DFT results

Task: estimate the r2SCAN result for cubic Ag1 Li2 Mg1 in F-43m.
Answer: E_form -0.15 eV atom⁻¹

Task: estimate the OFR2 result for rhombohedral C2 Zr3 in R-3m.
Answer: E_form -0.88 eV atom⁻¹